Simulation summary

CdF2(111), reaction Cd* + CO(g) → Cd(CO)* at a top Cd atom (originally bonded to 7 F), surface unit cell of 1.50 nm² by RPBE//r²SCAN+rVV10 (remark: not checked against measurements) => ΔE_uptake of the ligand 0.00 eV
lone Pt ad-atom on Au(111) by PBEsol (remark: the same calculation in r2SCAN+rVV10 missed its lab check on barriers) => E_a for hopping along the fast-diffusion direction 0.173 eV